Simulation summary

Compound  Space group  System  Functional  Remark  Result
Cu₂CdGeSe₃S  No. 8  -  r²SCAN  -  calculated density 5.423 g/cc; mean nearest-neighbour distance 2.356 Å; unit-cell edge length a 8.058 Å; cell length b 8.078 Å; c 6.762 Å; conventional unit-cell parameter β 126.1 degrees
CaMnF₆  No. 225  Ga atom occupying a Mn lattice site, 1 in 4  PBEsol+U  -  total spin moment per cell 10 μB; maximum atom-resolved spin moment 2.926 μB
Ti₅Pd  No. 65  W atom occupying a Ti lattice site (site 2 of 3), 1 in 20  r2SCAN+SOC  doubtful: it includes the strain energy of another functional's geometry  energy of substitution 0.3 eV
Mg₅Zn(112̄0) surface  No. 187  6.3 Å film  r²SCAN  -  γ_surf 0.8 J/m^2